Formula & Space group & Theory & Result \\
\hline
Ni2AsTe & P-6m2 & r2SCAN & field gradient Vzz (Ni) -1.69 ×10²¹ V/m²; field gradient's asymmetry (Ni) 0.00; quadrupole coupling size (Ni) 6.64 MHz; highest NQR line (Ni) 3.32 MHz; field gradient Vzz (As) 6.99 ×10²¹ V/m²; field gradient's asymmetry (As) 0.00 \\
TaNb₂B₄ & Immm, #71 & r2SCAN & interband ε2 (3 eV) 16; interband ε2 (5 eV) 12 \\
Bi4HgS7 & Cm & r2SCAN+rVV10 & mean electron effective mass 0.28 electron masses \\
C₁₆H₁₅NO₅S & P1̄, #2 & HSE06 & calculated least direct gap 3.66 eV; calculated band gap with spin-orbit coupling 3.66 eV \\
Rb₂CoO₃ & Cmce, #64 & r2SCAN+U & shear modulus 17.5 GPa; Young's modulus 45.3 GPa; Poisson ratio 0.29; density 4.06 g/cm³; hydrostatic bulk modulus 36.0 GPa; universal anisotropy index 1.1 \\
Rb2H2P2O6·2H2O & P21/c & r2SCAN shifted to the HSE06 gap & refractive index at 589 nm (at 32° from c) 1.54; refractive index at 589 nm (along b) 1.56; refractive index at 589 nm (at 41° from a) 1.56 \\
C11H15NO & P-1 & r2SCAN+rVV10 & volume 8.5 Å³ per atom \\
Ti₃Co₂Ag & P4/mmm, #123 & r2SCAN & site moments (Co) 1.33 μB; site moments (Ag) 0.04 μB \\
silver periodate & I4₁/a, #88 & r2SCAN shifted to the HSE06 gap & calculated onset above band gap 0.47 eV; onset of direct absorption at 10 per μm 3.00 eV; direct absorption at 589 nm 0.67 per μm; efficiency of an ideal solar cell 0.5 μm thick by direct absorption 15.0 % \\
Be₂SnAs₃ & Cc, #9 & r2SCAN & formation energy -0.15 eV per atom \\
NaMnZrS₃ & Cmcm, #63 & r2SCAN & electrons per atom (filled shells, Mn 3d) 5.5; band centre from the Fermi level (filled shells, Mn 3d) -3.26 eV; electrons per atom (filled shells, Zr 4d) 2.9; electrons per atom (filled shells, S 3p) 4.8; band centre from the Fermi level (filled shells, S 3p) -4.20 eV \\
Nb₅AlSn₂ & I4/mcm, #140 & r2SCAN & colour CIELAB (L*) 78; colour CIELAB (a*) -1; colour CIELAB (b*) 2; colour CIELAB (C*) 2 \\